Computed values

When K migration by the interstitial mechanism in rutile GeO2 (space group P42/mnm) (path: the lowest for long-range travel along one line, charge +1) is calculated with PBEsol (remark: not checked against measurements), the minimum eigenvalue of ΔPij = Pij(saddle) − ⟨Pij(ground state)⟩, averaged over orientations, P being the elastic dipole tensor (positive for expansion) is -0.3 eV, the intermediate principal component of the activation elastic dipole, saddle point minus orientation-averaged ground state (positive if it expands the crystal) is 1.9 eV and the maximum eigenvalue of the elastic dipole difference P_saddle − ⟨Pgs⟩, with ⟨ ⟩ the average over orientations (positive = expansive) is 3.3 eV.